- NbSi₂C₃ (010) surface [Imm2, No. 44], 9.7 Å thick film: HSEsol density of states N(E) averaged over approximately EF ± 0.2 eV 0.171 states/eV per atom
- SrNi₂P₂ (strontium nickel phosphide) [I4/mmm, No. 139], (100)-oriented surface, 3.9 Å thick film: DFT-r2SCAN ionization potential 4.66 eV
- Mg₂Hg₂ZnS₅ (magnesium mercury zinc sulfide) [Cm, No. 8], V_S[0] (next to 1 Hg, 1 Mg and 2 Zn), calculated in a cell of 30 atoms: M05-2X calculated widest band gap in the vicinity of the Fermi level 5.010 eV, calculated energy gap between occupied and unoccupied states 5.010 eV
- ZnRb₂Po₂ [Ibam, No. 72], Ga_Zn, 1 out of 6: optB88-vdW (remark: doubtful: the moment doesn't fit the electron count, so bands are partly filled on this k-mesh) net spin magnetic moment per cell 0.889 Bohr magnetons, max. atomic spin moment ms 0.154 Bohr magnetons